Calculated properties

Task: estimate the LAK on r2SCAN geometries result for an O atom (bonded to 2 Ga and 1 Zn at 1.81 to 2.04 Å) in amorphous ternary oxide containing gallium and zinc in a mole ratio of 2 to 1 (defect-free, melt-quenched sample 8) (remark: such values missed their lab check; a learned potential made the glass).
Answer: ¹⁷O quadrupole coupling C_Q (eQV_zz/h) 4.86 MHz

Q: What does LAK on r2SCAN geometries give for an O atom (bonded to 4 Zn; 2.75 Å from the defect) at interstitial H (charge -1; as a hydroxyl; nearest metals Zn at 2.3 Å, Zn at 2.4 Å, Zn at 2.6 Å, Ga at 2.6 Å and Zn at 2.6 Å) in amorphous ternary oxide containing gallium and zinc in a mole ratio of 1 to 5 (remark: such values missed their lab check; a learned potential made the glass; metals trap two of the electrons, and in HSE06 such forms are almost never as stable as charge +1; includes a lasting rearrangement of the glass)?
A: The ¹⁷O quadrupole coupling C_Q (eQV_zz/h) is -1.54 MHz.

Task: estimate the LAK on r2SCAN geometries result for an O atom (bonded to 2 In and 1 Ga; 3.71 Å from the defect) at an O vacancy (charge 0; the missing O was bonded to 1 In, 1 Ga and 2 Zn; nearest metals Ga at 1.5 Å, Zn at 1.7 Å, Zn at 2.1 Å, In at 2.4 Å and Zn at 3.4 Å) in a-In–Ga–Zn–O with cation ratio In:Ga:Zn = 4:2:3 (remark: such values missed their lab check; a learned potential made the glass).
Answer: ¹⁷O quadrupole coupling C_Q (eQV_zz/h) -3.46 MHz

Q: What does LAK on r2SCAN geometries give for an O atom (bonded to 2 In and 1 Ga; 2.77 Å from the defect) at an O vacancy with one H 4.4 Å away (charge -1; as H on metal; the missing O was bonded to 3 In; the metals nearest to the vacant site are In at 1.5 Å, In at 2.2 Å, Ga at 2.5 Å, In at 2.7 Å and In at 3.5 Å) in a-In–Ga–Zn–O with cation ratio In:Ga:Zn = 3:1:2 (remark: such values missed their lab check; a learned potential made the glass; it may ionize in a larger cell; metals trap two of the electrons, and in HSE06 such forms are almost never as stable as charge +1; includes a lasting rearrangement of the glass)?
A: The ¹⁷O quadrupole coupling C_Q (eQV_zz/h) is 4.55 MHz.

Q: What does DFT (r2SCAN) give for an O atom (bonded to 3 In and 1 Ga; 3.00 Å from the defect) at an O vacancy (charge 0; the missing O was bonded to 2 In and 1 Ga; nearest metals In at 1.5 Å, In at 1.8 Å, Ga at 2.2 Å, In at 3.6 Å and Ga at 3.7 Å) in a-In–Ga–Zn–O with cation ratio In:Ga:Zn = 3:2:1 (remark: such values missed their lab check; a learned potential made the glass; the structure isn't a minimum in HSE06)?
A: The ¹⁷O quadrupole coupling C_Q (eQV_zz/h) is -3.11 MHz and the η (EFG) is 0.35.

Q: What does LAK on r2SCAN geometries give for an O atom (neighbours Zn at 1.92 Å (which has 4 O), Zn at 1.95 Å (3 O), Zn at 2.04 Å (4 O), Zn at 2.08 Å (4 O); 3.32 Å from the defect) at an O vacancy (charge 0; the missing O was bonded to 1 In and 3 Zn; nearest metals Zn at 1.7 Å, In at 1.8 Å, Zn at 2.1 Å, Zn at 2.2 Å and Zn at 3.2 Å) in amorphous ternary oxide containing indium and zinc in a mole ratio of 1 to 5 (remark: such values missed their lab check; a learned potential made the glass; includes a lasting rearrangement of the glass)?
A: The ¹⁷O quadrupole coupling C_Q (eQV_zz/h) is 3.51 MHz and the η (EFG) is 0.12.

Task: estimate the DFT (r2SCAN) result for an O atom (bonded to 1 In and 2 Ga; 1.61 Å from the defect) at interstitial H (charge +1; as a hydroxyl; nearest metals Ga at 2.4 Å, Ga at 2.5 Å, In at 2.6 Å, Ga at 2.7 Å and In at 3.0 Å) in a-In–Ga–Zn–O with cation ratio In:Ga:Zn = 1:2:1 (remark: such values missed their lab check; a learned potential made the glass).
Answer: ¹⁷O quadrupole coupling C_Q (eQV_zz/h) 3.61 MHz and η (EFG) 0.41

Task: estimate the r2SCAN with semicore states result for an O atom (bonded to 2 In and 1 Ga at 1.89 to 2.21 Å) in amorphous ternary oxide containing indium and gallium in a mole ratio of 3 to 1 (defect-free, melt-quenched sample 6) (remark: such values missed their lab check; a learned potential made the glass).
Answer: ¹⁷O quadrupole coupling C_Q (eQV_zz/h) 4.05 MHz